r²SCAN+SOC gives a neutral vacancy on the Sb sublattice (V_Sb) (site 1 of 3) in Pd3CaSr2Sb4 [P-4m2] (30-atom supercell, referenced to the pure elements) (remark: doubtful: it includes the strain energy of another functional's geometry) an E_f of 1.0 eV. vdW-DF2 gives a neutral vacancy on the Pt sublattice (V_Pt) in PtIrGe2 [P21/m] (32-atom supercell, referenced to the pure elements) (remark: doubtful: it includes the strain energy of another functional's geometry) an E_f of 0.1 eV.